Within HSE06, Pt2Si in I4/mmm is found to have an elastic constant C33 of 292.8 GPa, an elastic constant C44 of 68.70 GPa, a Poisson's ratio (Hill average) of 0.340, a longitudinal speed of sound in a polycrystal of 4.750 km/s, a transverse speed of sound in a polycrystal of 2.340 km/s and an elastic Debye temperature of 315.0 K.

Within PBEsol, RbLi2InCl6 in R-3 is found to have an elastic constant C33 of 25.09 GPa, an elastic constant C44 of 5.33 GPa, a Poisson's ratio (Hill average) of 0.280, a longitudinal speed of sound in a polycrystal of 3.241 km/s, a transverse speed of sound in a polycrystal of 1.792 km/s and an elastic Debye temperature of 197.4 K.

Within PBEsol, BeAg2SiSe4 in I-4 is found to have an elastic constant C33 of 75.80 GPa, an elastic constant C44 of 21.18 GPa, a highest zone-centre vibration of the computed cell of 477.4 cm⁻¹, a median energy of the optical transitions of 4.636 eV, a Poisson's ratio (Hill average) of 0.362 and a longitudinal speed of sound in a polycrystal of 4.134 km/s.

CoCrNb2 in P4/mmm, No. 123 was studied in r2SCAN (remark: doubtful: a missing or small moment may come from starting with too little spin, or none), where its elastic constant C33 equals 358.6 GPa and its elastic constant C44 equals 47.08 GPa.

Within PBEsol, Al2Rh2Ca in P4/nmm, No. 129 is found to have an elastic constant C33 of 150.8 GPa, an elastic constant C44 of 29.62 GPa, a Poisson's ratio (Hill average) of 0.358, a longitudinal speed of sound in a polycrystal of 5.304 km/s, a transverse speed of sound in a polycrystal of 2.494 km/s and an elastic Debye temperature of 320.3 K.

IrRh5Pt4 in P4/mmm was studied in PBEsol, where its elastic constant C33 equals 440.0 GPa, its elastic constant C44 equals 167.8 GPa and its Poisson's ratio (Hill average) equals 0.298.

Ga3FeLa3Ge2 in P-62m, No. 189 was studied in PBEsol, where its elastic constant C33 equals 156.0 GPa, its elastic constant C44 equals 70.82 GPa, its Poisson's ratio (Hill average) equals 0.260, its longitudinal speed of sound in a polycrystal equals 4.350 km/s, its transverse speed of sound in a polycrystal equals 2.476 km/s and its elastic Debye temperature equals 296.6 K.

Within r2SCAN, Zn2RuZr3 in P4/mmm, No. 123 is found to have an elastic constant C33 of 165.9 GPa, an elastic constant C44 of 62.92 GPa, a Poisson's ratio (Hill average) of 0.319, a longitudinal speed of sound in a polycrystal of 5.179 km/s, a transverse speed of sound in a polycrystal of 2.670 km/s and an elastic Debye temperature of 339.7 K.

Within LDA, CaSr2BaSb2O in I4mm, No. 107 is found to have an elastic constant C33 of 56.67 GPa, an elastic constant C44 of 19.53 GPa, a highest zone-centre vibration of the computed cell of 314.5 cm⁻¹, an energy of mixing from BaSr3Sb2O and BaCa3Sb2O in the I4mm structure of 48.00 meV/atom, a Poisson's ratio (Hill average) of 0.254 and a longitudinal speed of sound in a polycrystal of 3.900 km/s.

Within PBEsol, SnGe3C2 in P3m1 is found to have an elastic constant C33 of 233.5 GPa, an elastic constant C44 of 52.09 GPa, a Poisson's ratio (Hill average) of 0.262, a Vickers hardness (empirical estimate) of 8.494 GPa, a longitudinal speed of sound in a polycrystal of 5.426 km/s and a transverse speed of sound in a polycrystal of 3.081 km/s.

Ti5Rh4Pt in P4/mmm was studied in PBEsol, where its elastic constant C33 equals 279.8 GPa, its elastic constant C44 equals 60.39 GPa, its Poisson's ratio (Hill average) equals 0.380, its longitudinal speed of sound in a polycrystal equals 5.393 km/s, its transverse speed of sound in a polycrystal equals 2.369 km/s and its elastic Debye temperature equals 326.1 K.

Ir2Nb2Ca in I4/mmm, No. 139 was studied in PBEsol, where its elastic constant C33 equals 221.5 GPa, its elastic constant C44 equals 46.10 GPa, its Poisson's ratio (Hill average) equals 0.348, its longitudinal speed of sound in a polycrystal equals 4.803 km/s, its transverse speed of sound in a polycrystal equals 2.316 km/s and its elastic Debye temperature equals 284.6 K.

Within PBEsol, Pt3SrSi2 in P6/mmm, No. 191 is found to have an elastic constant C33 of 326.7 GPa, an elastic constant C44 of 62.49 GPa and a Poisson's ratio (Hill average) of 0.342.

Ga3NiSr in I4mm, No. 107 was studied in PBEsol, where its elastic constant C33 equals 117.3 GPa, its elastic constant C44 equals 41.73 GPa and its Poisson's ratio (Hill average) equals 0.287.

Within PBEsol, CuPtBa2 in R3m, No. 160 is found to have an elastic constant C33 of 21.16 GPa, an elastic constant C44 of 2.52 GPa, a Poisson's ratio (Hill average) of 0.334, a longitudinal speed of sound in a polycrystal of 2.165 km/s, a transverse speed of sound in a polycrystal of 1.081 km/s and an elastic Debye temperature of 110.5 K.

Within PBEsol, Cs3ClBr2 in P-3m1, No. 164 is found to have an elastic constant C33 of 17.56 GPa, an elastic constant C44 of 10.00 GPa, a Poisson's ratio (Hill average) of 0.304, a longitudinal speed of sound in a polycrystal of 2.395 km/s, a transverse speed of sound in a polycrystal of 1.271 km/s and an elastic Debye temperature of 119.3 K.